Calculated properties

amorphous In-Ga-Zn oxide (In:Ga:Zn = 2:3:1), O atom (bonded to 2 In and 1 Ga at 1.83 to 2.09 Å), defect-free, quenched sample 5 by LAK on r2SCAN geometries (remark: such values missed their lab check; a learned potential made the glass) => C_Q(¹⁷O) 4.93 MHz
tungstenite (WS2) (space group P6_3/mmc, hexagonal), nitrogen at the sulfur position, 2H polytype, at the measured lattice, charge -1, C3v symmetry, local vibrational mode: the highest of 3 by r2SCAN => harmonic vibrational frequency 602 1/cm, harmonic vibrational frequency with the defect's ¹⁴N replaced by ¹⁵N 584 1/cm
Ge (space group Fd-3m), Mn on Ge's site at the 90° Shockley partial, Burgers vector 1/6⟨112⟩, line along ⟨110⟩, glide plane (111), core structure: glide set, with the single-period reconstruction, one defect per 16.1 Å of line by dielectric-dependent r2SCAN hybrid on r2SCAN geometries (remark: the same calculation in r2SCAN missed its lab check in Si; the clean core has a lower form, which was corrected for; an electronic state is unsure) => Eb to the dislocation (Eb > 0 attractive), EF at midgap, q_core = -1, q_bulk = -2 1.17 eV
ordered Ga0.75Al0.25P (space group P-43m, cubic), ruthenium at the aluminum position, alloy with ordered site occupancies by DD-RSH-CAM => PL FWHM (300 K, electron capture, initial charge +1) 0.28 eV